transition-state theory on r2SCAN+rVV10 with PBEsol's prefactor predicts that a hafnium adatom on rhodium (110) (remark: this method missed its lab check on barriers; the adatom is metastable, as it's lower once it enters or rearranges the surface; the slab's magnetism may be an artefact; the prefactor is assumed, and may be tenfold off) has a rate per path of the adatom exchange mechanism with a surface-layer atom at 25 °C of 1.9e+06 s⁻¹, a rate per path of the adatom exchange mechanism with a surface-layer atom at 100 °C of 2.8e+07 s⁻¹, a rate per path of the adatom exchange mechanism with a surface-layer atom at 250 °C of 5.9e+08 s⁻¹ and a rate per path of the adatom exchange mechanism with a surface-layer atom at 400 °C of 3.2e+09 s⁻¹.
transition-state theory on PBEsol with r2SCAN+rVV10's prefactor gives an isolated Co adatom on Cu(111) with 25% Ge in the top layer (remark: not checked against measurements; the added element's arrangement is assumed; the prefactor is assumed, and may be tenfold off) a rate per path of the adatom exchange mechanism with a surface-layer atom at 25 °C of 17000 s⁻¹, a rate per path of the adatom exchange mechanism with a surface-layer atom at 100 °C of 730000 s⁻¹, a rate per path of the adatom exchange mechanism with a surface-layer atom at 250 °C of 5.2e+07 s⁻¹ and a rate per path of the adatom exchange mechanism with a surface-layer atom at 400 °C of 5.6e+08 s⁻¹.
transition-state theory on r2SCAN+rVV10 predicts that a magnesium adatom on gold (100) (remark: this method missed its lab check on barriers; the prefactor is assumed, and may be tenfold off) has a rate per path of the adatom exchange mechanism with a surface-layer atom at 25 °C of 6.2e+07 s⁻¹, a rate per path of the adatom exchange mechanism with a surface-layer atom at 100 °C of 6.2e+08 s⁻¹, a rate per path of the adatom exchange mechanism with a surface-layer atom at 250 °C of 8.6e+09 s⁻¹ and a rate per path of the adatom exchange mechanism with a surface-layer atom at 400 °C of 3.7e+10 s⁻¹.
transition-state theory on PBEsol with r2SCAN+rVV10's prefactor predicts that an isolated Mo adatom on Al(111) with 25% Ti in the top layer (remark: not checked against measurements; the added element's arrangement is assumed; the prefactor is assumed, and may be tenfold off) has a rate per path of the adatom exchange mechanism with a surface-layer atom at 25 °C of 2.9 s⁻¹, a rate per path of the adatom exchange mechanism with a surface-layer atom at 100 °C of 790 s⁻¹, a rate per path of the adatom exchange mechanism with a surface-layer atom at 250 °C of 470000 s⁻¹ and a rate per path of the adatom exchange mechanism with a surface-layer atom at 400 °C of 1.6e+07 s⁻¹.
transition-state theory on RPBE with PBEsol's prefactor gives a tungsten adatom on titanium (0001) (remark: the same calculation in r2SCAN+rVV10 missed its lab check on barriers; functionals disagree on its spin; the prefactor is assumed, and may be tenfold off) a rate per path of the adatom exchange mechanism with a surface-layer atom at 25 °C of 1.5e-05 s⁻¹, a rate per path of the adatom exchange mechanism with a surface-layer atom at 100 °C of 0.039 s⁻¹, a rate per path of the adatom exchange mechanism with a surface-layer atom at 250 °C of 310 s⁻¹ and a rate per path of the adatom exchange mechanism with a surface-layer atom at 400 °C of 45000 s⁻¹.
transition-state theory on RPBE with r2SCAN+rVV10's prefactor predicts that a single W adatom on Mo(110) with Zn in a quarter of its top layer (remark: not checked against measurements; the added element's arrangement is assumed; the prefactor is assumed, and may be tenfold off) has a rate per path of the adatom exchange mechanism with a surface-layer atom at 25 °C of 1e-06 s⁻¹, a rate per path of the adatom exchange mechanism with a surface-layer atom at 100 °C of 0.0049 s⁻¹, a rate per path of the adatom exchange mechanism with a surface-layer atom at 250 °C of 75 s⁻¹ and a rate per path of the adatom exchange mechanism with a surface-layer atom at 400 °C of 16000 s⁻¹.
transition-state theory on PBEsol with r2SCAN+rVV10's prefactor predicts that a single Pt adatom on Ag(110) (remark: the same calculation in r2SCAN+rVV10 missed its lab check on barriers; the adatom is metastable, as it's lower once it enters or rearranges the surface; the prefactor is assumed, and may be tenfold off) has a rate per path of the adatom exchange mechanism with a surface-layer atom at 25 °C of 1.3e+07 s⁻¹, a rate per path of the adatom exchange mechanism with a surface-layer atom at 100 °C of 1.4e+08 s⁻¹, a rate per path of the adatom exchange mechanism with a surface-layer atom at 250 °C of 2.2e+09 s⁻¹ and a rate per path of the adatom exchange mechanism with a surface-layer atom at 400 °C of 1e+10 s⁻¹.